Calculated properties

We ran r2SCAN on W$_{6}$V$_{5}$Ti (space group Immm) and found that its density of states at the Fermi level with spin-orbit coupling is 0.95 per eV per atom and its atomisation energy per atom including spin-orbit effects is 6.14 eV atom⁻¹.

When Cs4InBr5 (space group I4) is calculated with HSE06, the computed direct band gap is 4.05 eV and the computed band gap with SOC is 3.97 eV.

We ran r2SCAN on In$_{2}$CuGeO$_{6}$ (space group P1) and found that its Pugh ratio (K/G) is 2.46, its longitudinal acoustic velocity is 6.10 km s⁻¹, its shear sound velocity is 3.13 km s⁻¹, its Debye-averaged speed of sound is 3.51 km s⁻¹, its Debye temperature (Θ$_{D}$) is 468 K and its κ$_{L}$,min is 1.4 W/(m K).

When NpScBiO$_{6}$ (space group P$\bar{3}$1c) is calculated with r2SCAN, the in-plane (ab) hole effective mass is 42 mₑ and the effective mass of holes in the c direction is 14 mₑ.

We ran HSE06 on CaMoP$_{2}$O$_{8}$ (space group C2/m) and found that its computed direct band gap is 2.00 eV.

We ran r2SCAN on Ti2NiGa2 (space group P4/mbm) and found that its CIELAB lightness is 79, its a* is 1, its b* coordinate in CIELAB colour space is 2 and its C* is 2.

We ran r2SCAN on NiMg$_{5}$ (space group C2/m) and found that its partial DOS of Ni 3d states at E$_{F}$ per eV and Ni atom is 0.44.

We ran r2SCAN on CuPtHf (space group Cmcm) and found that its resistivity–mean free path product along the worst axis is 30.4 ×10⁻¹⁶ Ω m².

When Al$_{5}$Pd$_{6}$Ti (space group Immm) is calculated with r2SCAN, the CIELAB lightness is 81, the a* is -2, the b* coordinate in CIELAB colour space is 11 and the C* is 11.

We ran r2SCAN+rVV10 on C$_{15}$H$_{19}$ClN$_{2}$OS (space group P$\bar{1}$) and found that its S NQCC (absolute value) is 34.2 MHz, its S NQR frequency ν$_{NQR}$ (highest line) is 18.5 MHz, its chlorine electric field gradient (V$_{zz}$) is 34.5 ×10²¹ V/m², its η$_{Q}$(Cl) is 0.13, its Cl NQCC (absolute value) is 68.2 MHz and its Cl NQR frequency ν$_{NQR}$ (highest line) is 34.2 MHz.

When Mg$_{3}$Ba$_{2}$F$_{10}$ (space group C2/m) is calculated with r2SCAN, the shear modulus μ is 37.9 GPa, the Young's modulus (Y) is 97.9 GPa, the Poisson ratio is 0.29, the mass per unit volume is 4.51 g/cc, the incompressibility K is 76.5 GPa and the elastic anisotropy (universal index) is 0.36.

When W$_{3}$BaO$_{9}$ (space group Pmma) is calculated with r2SCAN+U, the mass per unit volume is 7.56 g/cc.